Relaxed structures from a DFT study of these cases:
- cleavage on the (0001) plane of AuSn (P63/mmc); NiAs-type structure
- the (0001) surface of AuSn (P63/mmc); NiAs-type structure, cut between atomic planes 1.40 Å apart, with Sn outermost on one side and Au on the other

They can include metastable forms, forms that only their symmetry keeps from distorting, and reference structures, such as a clean host or a free molecule. Many lattices were held, and may come from another functional. Learned potentials proposed many of the starting structures, and made any amorphous part.

The crystal (AuSn), relaxed in r2SCAN with the lattice free:
{"group": "P6_3/mmc", "cell": {"a": 4.357, "c": 5.607}, "sites": [["Au", "2a", 0, 0, 0], ["Sn", "2c", "1/3", "2/3", 0.25]]}

A slab (6 Au and 6 Sn atoms), relaxed in r2SCAN with the first 4 atoms held:
12
Lattice="4.3571 0 0 2.1785 3.7733 0 0 0 27.9" pbc="T T F"
Au 0 0 11.857
Sn 4.357 2.516 13.258
Au 0 0 14.66
Sn 2.179 1.258 16.061
Au 0 0 6.31
Sn 4.357 2.516 7.444
Au 0 0 9.078
Sn 2.179 1.258 10.394
Au 0 0 17.452
Sn 4.357 2.516 18.972
Au 0 0 20.338
Sn 2.179 1.258 21.569

A slab (6 Au and 6 Sn atoms), relaxed in r2SCAN with the first 4 atoms held:
12
Lattice="4.3571 0 0 2.1785 3.7733 0 0 0 27.9" pbc="T T F"
Au 4.35 0.002 11.857
Sn 4.35 2.518 13.258
Au 4.35 0.002 14.66
Sn 2.172 1.26 16.061
Sn 4.331 2.529 6.815
Au 2.153 1.271 7.663
Au 4.333 0.012 9.026
Sn 2.166 1.263 10.495
Au 4.352 0.001 17.466
Sn 4.356 2.514 18.935
Au 2.182 3.77 20.343
Sn 2.182 1.254 21.585

The crystal (AuSn), relaxed in PBEsol with the lattice free:
{"group": "P6_3/mmc", "cell": {"a": 4.333, "c": 5.552}, "sites": [["Au", "2a", 0, 0, 0], ["Sn", "2c", "1/3", "2/3", 0.25]]}

The crystal (AuSn), relaxed in RPBE with the lattice free:
{"group": "P6_3/mmc", "cell": {"a": 4.461, "c": 5.725}, "sites": [["Au", "2a", 0, 0, 0], ["Sn", "2c", "1/3", "2/3", 0.25]]}
